DFT results

compound, symmetry, case, functional, remark, surface energy γ [J/m²]
GaAuZr₄N₂(11-20) surface, "P-6m2, #187", 4.9 Å slab, r²SCAN, -, 1.75
PdAl4Si, I41/amd, "(110) surface, 8.4 Å film", r²SCAN, -, 1.15
ZrScPSe(11-20) surface, "R3m, #160", 9.2 Å slab, HISS, doubtful: it includes the strain energy of another functional's geometry, 1.42
lithium ozonide(0 1 0) surface, "Imm2, #44", 12.4 Å slab, LDA, doubtful: it includes the strain energy of another functional's geometry, 0.62
ordered Cd₀.₄Hg₀.₄Zn₀.₂Te(1 0 0) surface, "I-4m2, #119", 6.8 Å slab, SevenNet-l3i5 (machine-learned potential), -, 0.16
ordered In₀.₆Ga₀.₄As₀.₂Sb₀.₈(1 0 0) surface, "Imm2, #44", 4.4 Å slab, HSE06, doubtful: it includes the strain energy of another functional's geometry, 0.38
Fe2Ni3Cu, P4/mmm, "(101) surface, 12.1 Å film", GGA-PBEsol, -, 2.64
RaZnPF, P4/nmm, "(101) surface, 7.6 Å film", PET-MAD-S 1.6 (machine-learned potential), -, 0.53